DFT results

HSE06 ΔSCF on r2SCAN+rVV10 geometries run on hydroxylated wurtzite ZnO(0001), with 5.6 bridging OH per nm², Zn atom (in CH3Zn; bonded to C, and to 2 O of the surface) of the adsorbed product of the step O-H* + ZnMe2 → O-ZnMe* + CH4, coverage 0.92 per nm² (remark: its lab check passed, but had no case like this; the slab has an unscreened polarization field; the slab's own field lowers the top's lines by roughly 0.2 eV against the substrate's; the product may have lower forms) finished: zinc 2p3/2 core-electron binding energy shift (ΔCEBE) from the same level in the substrate = 0.86 eV